DFT results

crystal; space group; case; method; remark; result; experiment
TiAl; P21/m; -; r2SCAN; -; "crystallographic density D_x 3.880 g/cm³; average nearest-neighbor distance 2.797 Å; unit-cell parameter a 2.855 Å; lattice parameter b 4.611 Å; c 4.868 Å; lattice parameter β (conventional cell) 90.02 °"; TiAl (P4/mmm): density 3.9 g/cm³
V2Ru2PtAu3; Fmmm; -; r2SCAN; doubtful; "crystallographic density D_x 14.85 g/cm³; unit-cell parameter a 7.665 Å; lattice parameter b 7.733 Å; c 8.227 Å; average distance d_avg from Pt to the 12 nearest atoms 2.785 Å; average distance d_avg from Au to the 12 nearest atoms 2.785 Å"; -
SrBaBr2; R-3m; -; r2SCAN; -; "crystallographic density D_x 3.371 g/cm³; average nearest-neighbor distance 3.157 Å; unit-cell parameter a 4.858 Å; c 27.82 Å; average of the 2 shortest interatomic distances from the Ba site 3.285 Å"; -
L12 TiCo3; Pm-3m; -1.2% biaxial strain in the (110) plane; r2SCAN; doubtful; "crystallographic density D_x 8.212 g/cm³; average nearest-neighbor distance 2.505 Å; smallest first-neighbour distance of cobalt 2.505 Å; maximum first-shell Co–neighbour separation r_max 2.559 Å; relative change in the (110) interplanar spacing 0.915 %"; -
MgHgS2; R3m; -; r2SCAN; -; "crystallographic density D_x 4.939 g/cm³; average nearest-neighbor distance 2.480 Å; unit-cell parameter a 4.108 Å; c 19.95 Å; minimum nearest-neighbour distance for Hg 2.554 Å"; -
RbAgPbF6; P312; -; r2SCAN; -; "crystallographic density D_x 4.627 g/cm³; average nearest-neighbor distance 2.206 Å; unit-cell parameter a 6.123 Å; c 5.687 Å; average of the 6 shortest interatomic distances from the Rb site 2.824 Å"; -
GeSn6C; P3m1; -; r2SCAN; -; "crystallographic density D_x 5.776 g/cm³; average nearest-neighbor distance 2.544 Å; unit-cell parameter a 4.280 Å; c 14.45 Å; average distance from the Sn site to the atoms in its nearest-neighbour shell 2.692 Å"; -
MgFe2O3; C2/m; -; PBEsol; not the ground state; "crystallographic density D_x 5.414 g/cm³; average nearest-neighbor distance 2.079 Å; unit-cell parameter a 5.019 Å; lattice parameter b 8.999 Å; c 2.953 Å; lattice parameter β (conventional cell) 122.2 °"; -
Cd6Se3Te2S; P31m; -; HSE06; -; "crystallographic density D_x 5.466 g/cm³; average nearest-neighbor distance 2.645 Å; unit-cell parameter a 7.642 Å; c 7.200 Å; average distance d_avg from Te to the 4 nearest atoms 2.819 Å; average distance d_avg from S to the 4 nearest atoms 2.551 Å"; -
Ba2MgAu; P4/mmm; -; r2SCAN; -; "crystallographic density D_x 5.640 g/cm³; average nearest-neighbor distance 3.538 Å; unit-cell parameter a 4.049 Å; c 8.906 Å; average of the 12 shortest interatomic distances from the Mg site 3.903 Å"; -
MgHg3O4; Cmmm; -; r2SCAN; -; "crystallographic density D_x 10.64 g/cm³; average nearest-neighbor distance 2.223 Å; unit-cell parameter a 6.463 Å; lattice parameter b 10.18 Å; c 3.275 Å; average of the 6 shortest interatomic distances from the Hg site 2.468 Å"; -
Ta2NbMo2Rh; I4/mmm; -; r2SCAN; -; "crystallographic density D_x 12.62 g/cm³; average nearest-neighbor distance 2.750 Å; unit-cell parameter a 4.551 Å; c 19.05 Å; average distance d_avg from Ta to the 14 nearest atoms 2.962 Å; average distance d_avg from Nb to the 14 nearest atoms 2.953 Å"; -